Ca4AsBiO (I4mm) by hybrid DFT (HSE06) → mean electron mass 0.26 m_e
CaSr2Br6 (R-3m) by SOGGA → mean electron mass 0.34 m_e
barium fluosilicate (#225) by DFT-PBEsol → mean electron mass 0.61 m_e
Be1 Hg2 Te5 Zn2 (#160) by MGGAC → mean electron mass 0.14 m_e
Cd5 Mg1 Te7 Zn1 (#8) by vdW-DF2 → mean electron mass 0.04 m_e
Hf1 Nb1 O6 Sc1 (#163) by DFT (r2SCAN) (remark: doubtful) → mean electron mass 1.64 m_e
Cd1 Mg1 Se2 Te1 Zn1 (#5) by DFT-PBEsol → mean electron mass 0.10 m_e
Cs2 H4 K1 Rb1 (#123) by DFT-PBEsol → mean electron mass 0.51 m_e